Computed values

orthorhombic Ge₂HfO₈Ti [Cmm2]
functional: DFT-r2SCAN
calculated E_g: 2.25 eV

BaSrAsI [R3m], -0.8% biaxial strain in the (11-20) plane
functional: MACE-MPA-0 (machine-learned potential)
remark: without LO-TO splitting
highest optical phonon frequency at Γ: 137 cm-1

tetragonal yttrium cobalt phosphide YCo₂P₂ [I4/mmm], biaxial ε_∥ = -0.8%, (100) plane
functional: SevenNet-l3i5 (machine-learned potential)
average volume per atom: 13.8 A^3/atom

tetragonal strontium magnesium palladium silicide SrMgPdSi₂ [I-4m2]
functional: PET-OMat-S (machine-learned potential)
bulk modulus B_0: 71 GPa